When an O atom (bonded to 3 In and 1 Zn; 3.67 Å from the defect) at interstitial H (charge -1; as H on metal; nearest metals Zn at 1.7 Å, In at 1.9 Å, Zn at 2.9 Å, In at 2.9 Å and In at 3.4 Å) in amorphous InGaZnO4 of low density (5.53 g/cm³) is calculated with r2SCAN meta-GGA (remark: such values missed their lab check; a learned potential made the glass; usually not the lowest form at this charge), the quadrupole coupling C_Q of ¹⁷O is -2.10 MHz and the field-gradient asymmetry η is 0.54.